Simulation summary

HSE06 + SOC predicts that electrons in the conduction band of Sn₃S₄ [C2/m] has a Seebeck coefficient at 900 K and a carrier concentration of 1e+18 cm⁻³ of -421 uV/K, a Seebeck coefficient at 900 K and a carrier concentration of 1e+19 cm⁻³ of -331 uV/K, a Seebeck coefficient at 900 K and a carrier concentration of 1e+20 cm⁻³ of -186 uV/K and a Seebeck coefficient at 900 K and a carrier concentration of 1e+21 cm⁻³ of -119 uV/K.